When TlSeCN [Pbcm] is calculated with r²SCAN+rVV10, the density is 5.77 g/cm³, the energy above competing phases is 299 meV/atom and the cohesive energy is 4.29 eV/atom. Experiment gives TlSeCN (phase not stated) a density of 5.64 g/cm³ (293 K).
When LiAuC2 [P-6m2, no. 187] is calculated with r²SCAN+D4, the density is 5.98 g/cm³ and the energy above competing phases is 473 meV/atom.